| formula | case | method | remark | result |
|---|---|---|---|---|
| AlN(10-10) fully covered with Al–NH<sub>2</sub> and N–H groups (one adsorbate per top-layer Al or N) | band of the symmetric N-C stretch of CH3 bonded to N (3 modes per cell) at the reacting site after the step N-H* + Hf(NMe2)4 → N-Hf(NMe2)3* + HNMe2, simulation cell of 0.9 nm² | r2SCAN+rVV10 | not checked against measurements; noisy force constants; the product may have lower forms | surface-normal component of the infrared intensity per cell 46 km/mol |
| dissociation of aqueous [WO(C<sub>6</sub>H<sub>4</sub>O<sub>2</sub>)(C<sub>6</sub>H<sub>5</sub>O<sub>2</sub>)(OH)] into H⁺ and [WO(C<sub>6</sub>H<sub>4</sub>O<sub>2</sub>)<sub>2</sub>(OH)]⁻ | ligand, in any protonation state: catecholate | ωB97M-V/SMD//B3LYP-D4 with 12 explicit outer waters | this method missed its lab check; the method's mean absolute error on like measurements is 1.6 log units | −log₁₀ K<sub>a</sub> (T = 25 °C) 3.2; Δ<sub>r</sub>G⦵(25 °C) 18.0 kJ/mol |